DFT results

Task: estimate the B3PW91 result for SnSi3Ge4 (No. 215) (-2.25% biaxial strain in the (111) plane, other dimensions held).
Answer: computed direct band gap 1.273 eV

Q: What does optB88-vdW give for MoW3S4Se4 (No. 25) (-1% biaxial strain in the (010) plane)?
A: The computed direct band gap is 0.993 eV.